First-principles data

When the (010) surface of Li5NBr2 in Immm (6.0 Å film) is calculated with HSE06, the ionization potential is 4.83 eV.
We ran PBEsol+SOC on a (0001) film of Pt3Ag2 (about 12 Å thick, with Ni for the outermost Pt) and found that its work function is 5.04 eV.
We ran optB86b-vdW on SrMn2SiGe in Cmcm and found that its density of states within about 0.4 eV of the Fermi level is 0.861 states/eV per atom and its spin polarisation near the Fermi level is -15.49 %.
We ran r2SCAN on manganese at the iridium position in Sr₂CaLaIr in P4/mmm (sublattice concentration 1/6) and found that its lattice constant a is 6.107 Å, its lattice constant c is 5.542 Å, its mean distance from the doped site to its 6 nearest neighbours is 3.074 Å and its change in volume per atom is 2.054 %.
When Ca₂IrRhZn₄ in Amm2 is calculated with optB88-vdW, the density of states within about 0.4 eV of the Fermi level is 0.437 states/eV per atom.
When Y₂Pd₄Sn(101̄1) surface in R3̄m (7.7-Å-thick slab) is calculated with PET-OMat-S (machine-learned potential), the surface energy is 1.09 J/m².
We ran PBEsol on IrRhAl₂(110) surface in Fm3̄m (4.2-Å-thick slab) (remark: doubtful) and found that its work function is 5.01 eV.
When neutral zirconium on the hafnium site in HfZr₂Zn₃ in P4/mmm (24-atom host supercell) is calculated with r2SCAN-L, the density of states within about 0.4 eV of the Fermi level is 0.472 states/eV per atom.